DFT results

Q: What does GGA-PBEsol give for NbMo2Se4 [C2/m, no. 12]?
A: The shortest distance from Se to its first shell of neighbours is 2.493 Å and the longest distance from Se to its first shell of neighbours is 2.696 Å.

Task: estimate the PBE+D3(BJ) result for BiSb3Se2Te3S [Cm, no. 8].
Answer: shortest distance from Se to its first shell of neighbours 2.750 Å and longest distance from Se to its first shell of neighbours 2.883 Å

Task: estimate the GGA-PBE result for ZrSnS2Se2 [C2].
Answer: shortest distance from Se to its first shell of neighbours 2.553 Å and longest distance from Se to its first shell of neighbours 2.567 Å

Task: estimate the PBE+D3(BJ) result for TaPt3S2Se6 [Pm, no. 6].
Answer: shortest distance from Se to its first shell of neighbours 2.476 Å and longest distance from Se to its first shell of neighbours 3.115 Å

Task: estimate the rev-vdW-DF2 result for ordered PdSe1.5S0.5 [P21, no. 4].
Answer: shortest distance from Se to its first shell of neighbours 2.272 Å and longest distance from Se to its first shell of neighbours 2.501 Å

Task: estimate the PBE+D3(BJ) result for Sb4SSe2Te3 [Cm, no. 8].
Answer: shortest distance from Se to its first shell of neighbours 2.790 Å and longest distance from Se to its first shell of neighbours 2.997 Å

Task: estimate the PBE+D3(BJ) result for trigonal Se [P3221, no. 154] (+1.6% biaxial (10-10) strain at constant perpendicular cell length).
Answer: shortest distance from Se to its first shell of neighbours 2.445 Å and longest distance from Se to its first shell of neighbours 2.449 Å

Task: estimate the rev-vdW-DF2 result for Ge4SSe2Te [Pm, no. 6].
Answer: shortest distance from Se to its first shell of neighbours 2.575 Å and longest distance from Se to its first shell of neighbours 2.620 Å